First-principles data

low-density amorphous structure of InGaZnO4 at 5.53 grams per cubic centimetre, Ga atom (bonded to 4 O; 3.71 Å from the defect) at an O vacancy holding one H (charge +1; as H on metal; the missing O was bonded to 1 Ga and 2 Zn; nearest metals Ga at 1.7 Å, Zn at 1.8 Å, Zn at 2.4 Å, Zn at 3.3 Å and Zn at 3.4 Å)
functional: DFT-r2SCAN
remark: not checked against measurements; a learned potential made the glass; without the cell's charged background, about 0.2 eV higher per unit of positive charge; with the core hole its sign may differ
Ga 1s BE shift (initial state only) vs. mean Ga BE of the defect-free film: 0.06 eV
initial-state Ga 1s core-level binding energy shift relative to the same atom in the defect-free structure: 0.04 eV